crystal & method & remark & result \\
\hline
one O atom on free-standing graphene with a divacancy whose 4 rim atoms are replaced by O & r²SCAN+rVV10 & not checked against measurements; roughly relaxed, and needn't be a minimum or a saddle & energy relative to the isolated atom, pinned at the widest channel's narrowest point 1.95 eV \\
one Pt atom on free-standing pristine monolayer 1H-WSe2, at 4% biaxial tension & HSE06+rVV10 on r²SCAN+rVV10 geometries & the same calculation in r2SCAN+rVV10 missed its lab check; the top is a crossing of two electronic states & relative energy of the permeation transition state (reference: isolated atom) -1.88 eV \\
one H atom on free-standing graphene with a Stone-Wales defect & RPBE-D3(0) on r²SCAN+rVV10 geometries & r2SCAN+rVV10 missed the one such barrier measured; bonds of the sheet break open; partly strain, at r2SCAN+rVV10's lattice constant & transition-state energy E$_{TS}$ for penetration (isolated-atom reference) 1.25 eV; energy relative to ½ H$_2$ at the transition state for passing through 3.53 eV; relative energy of the penetration transition state, pristine-sheet adatom reference 2.08 eV \\
one Zr atom on free-standing monolayer 1T-PtS2 with one S vacancy in the upper face & r²SCAN+rVV10 & this method missed its lab check & relative energy of the permeation transition state (reference: isolated atom) -4.36 eV; formation energy of the pass-through transition state, referenced to bulk Zr 1.60 eV; transition-state energy of through-layer migration, adatom on the pristine layer as reference 1.11 eV \\
Hf adatom on a free-standing GaSe monolayer containing a single top-layer Se vacancy & r²SCAN+rVV10 & this method missed its lab check; the highest hop lies on one face, not in the crossing & relative energy of the permeation transition state (reference: isolated atom) -2.57 eV; formation energy of the pass-through transition state, referenced to bulk Hf 4.12 eV; transition-state energy of through-layer migration, adatom on the pristine layer as reference -1.53 eV \\
one Br atom on free-standing graphene with a six-atom hole (one ring) whose 6 rim atoms each carry one H & r²SCAN+rVV10 & not checked against measurements; roughly relaxed, and needn't be a minimum or a saddle & energy relative to the isolated atom, pinned at the widest channel's narrowest point 2.17 eV \\
one P atom on free-standing pristine monolayer 1H-WSe2 & HSE06-D3(BJ) on r²SCAN+rVV10 geometries & r2SCAN+rVV10 missed the one such barrier measured; bonds of the sheet break open; partly strain, at r2SCAN+rVV10's lattice constant & transition-state energy E$_{TS}$ for penetration (isolated-atom reference) 1.52 eV \\
one Si atom on free-standing graphene with a six-atom hole (one ring) & r²SCAN+rVV10 & not checked against measurements; roughly relaxed, and needn't be a minimum or a saddle & energy relative to the isolated atom, pinned at the widest channel's narrowest point -4.72 eV \\